Crystal & Symmetry & System & Method & Result \\
\hline
AuPbAs & No. 156 & lattice fixed to that of AuSnAs & LDA+SOC & DOS near E$_F$ (about ±0.2 eV) 0.479 states/eV per atom; Fermi velocity averaged over the Fermi surface 9.183 10⁵ m/s \\
Fe2Zn2Ge & P-3m1 & - & LDA+SOC & DOS near E$_F$ (about ±0.2 eV) 0.755 states/eV per atom; maximum site-projected spin moment 1.810 Bohr magnetons; maximum absolute site-resolved orbital moment m$_{orb}$ 0.058 Bohr magnetons \\
CoP & I41md & - & DFT-r2SCAN & DOS near E$_F$ (about ±0.2 eV) 0.744 states/eV per atom; Fermi velocity averaged over the Fermi surface 3.166 10⁵ m/s \\
Ir$_2$Cu$_2$Pt & No. 12 & - & DFT-HSE06 & DOS near E$_F$ (about ±0.2 eV) 0.518 states/eV per atom \\